Simulation summary

compound; space group; system; method; remark; result; lab value
orthorhombic ordered MoS0.5Se1.5; Imm2; neutral Vac_Mo center (next to 2 S and 4 Se), 24-site supercell, all Δμ = 0 relative to the elemental phases; LDA; doubtful: it includes the strain energy of another functional's geometry; formation energy 5.95 eV; -
trigonal Ge2Sc2Te5; P-3m1; -; rVV10; -; "density 5.414 g/cm³; mean distance to the nearest neighbour 2.957 Å; lattice constant a 4.235 Å; lattice constant c 17.25 Å; mean distance from Sc to its 3 nearest neighbours 2.869 Å"; -
hexagonal ordered Si0.5Sn0.5; P-6m2; (0001) surface, H-terminated 21.1 Å slab; PBEsol; -; electron affinity 4.25 eV; -
B27 FeB; -; (001) surface, thickness t = 7.9 Å; PBEsol; -; work function 4.84 eV; FeB (Pnma): work function 3.6 eV